When a single Mo adatom on Cu(111) with Ta in a quarter of its top layer is calculated with transition-state theory on RPBE (remark: not checked against measurements; the adatom is metastable, as it's lower once it enters or rearranges the surface; the adatom is partly embedded, or the surface buckles under it; functionals disagree on its spin; the added element's arrangement is assumed; the prefactor is assumed, and may be tenfold off), the rate constant kex(25 °C) per path for exchange with a surface atom is 31 s⁻¹, the rate constant kex(100 °C) per path for exchange with a surface atom is 7200 s⁻¹, the rate constant kex(250 °C) per path for exchange with a surface atom is 3.9e+06 s⁻¹ and the rate constant kex(400 °C) per path for exchange with a surface atom is 1.4e+08 s⁻¹.

We ran transition-state theory on r2SCAN+rVV10 on a lone Mo adatom on Mo(110) capped with one pseudomorphic Ru monolayer (remark: not checked against measurements; the added element's arrangement is assumed; the prefactor is assumed, and may be tenfold off) and found that its rate constant kex(25 °C) per path for exchange with a surface atom is 280 s⁻¹, its rate constant kex(100 °C) per path for exchange with a surface atom is 42000 s⁻¹, its rate constant kex(250 °C) per path for exchange with a surface atom is 1.4e+07 s⁻¹ and its rate constant kex(400 °C) per path for exchange with a surface atom is 3.7e+08 s⁻¹.

We ran transition-state theory on r2SCAN+rVV10 with PBEsol's prefactor on a single Mo adatom on the W(110) surface alloy with 25 at.% Co in the outermost layer (remark: not checked against measurements; the added element's arrangement is assumed; the prefactor is assumed, and may be tenfold off) and found that its rate constant kex(25 °C) per path for exchange with a surface atom is 9.5e-23 s⁻¹, its rate constant kex(100 °C) per path for exchange with a surface atom is 8.2e-16 s⁻¹, its rate constant kex(250 °C) per path for exchange with a surface atom is 6.7e-08 s⁻¹ and its rate constant kex(400 °C) per path for exchange with a surface atom is 0.0016 s⁻¹.

We ran transition-state theory on PBEsol with r2SCAN+rVV10's prefactor on a Mo monomer on Al(110) (remark: the same calculation in r2SCAN+rVV10 missed its lab check on barriers; the adatom is metastable, as it's lower once it enters or rearranges the surface; the prefactor is assumed, and may be tenfold off; only a scale, as the barrier is under 3 kT) and found that its rate constant kex(250 °C) per path for exchange with a surface atom is 4.8e+11 s⁻¹ and its rate constant kex(400 °C) per path for exchange with a surface atom is 8e+11 s⁻¹.

We ran transition-state theory on RPBE with r2SCAN+rVV10's prefactor on a single Ru adatom on the Ta(110) surface alloy with 25 at.% Cu in the outermost layer (remark: not checked against measurements; the added element's arrangement is assumed; the prefactor is assumed, and may be tenfold off) and found that its rate constant kex(25 °C) per path for exchange with a surface atom is 0.99 s⁻¹, its rate constant kex(100 °C) per path for exchange with a surface atom is 330 s⁻¹, its rate constant kex(250 °C) per path for exchange with a surface atom is 240000 s⁻¹ and its rate constant kex(400 °C) per path for exchange with a surface atom is 9.4e+06 s⁻¹.

We ran transition-state theory on RPBE with r2SCAN+rVV10's prefactor on a Co monomer on Ir(100) (remark: the same calculation in r2SCAN+rVV10 missed its lab check on barriers; the prefactor is assumed, and may be tenfold off) and found that its rate constant kex(25 °C) per path for exchange with a surface atom is 1.6e-07 s⁻¹, its rate constant kex(100 °C) per path for exchange with a surface atom is 0.0013 s⁻¹, its rate constant kex(250 °C) per path for exchange with a surface atom is 38 s⁻¹ and its rate constant kex(400 °C) per path for exchange with a surface atom is 12000 s⁻¹.

When a single Co adatom on one pseudomorphic layer of Au grown on Ru(0001) is calculated with transition-state theory on r2SCAN+rVV10 (remark: not checked against measurements; a lower route may have been missed; the added element's arrangement is assumed; the prefactor is assumed, and may be tenfold off), the rate constant kex(25 °C) per path for exchange with a surface atom is 0.012 s⁻¹, the rate constant kex(100 °C) per path for exchange with a surface atom is 8.9 s⁻¹, the rate constant kex(250 °C) per path for exchange with a surface atom is 17000 s⁻¹ and the rate constant kex(400 °C) per path for exchange with a surface atom is 1.1e+06 s⁻¹.